DFT results

Crystal	Theory	Remark	Allen-Feldman thermal conductivity at 600 K [W m-1 K-1]
melt-quenched amorphous S₅₈Si₂₆Ag₁₆	r2SCAN+rVV10	a learned potential made the glass; this method failed its lab check; its conductivities tend to be low	0.300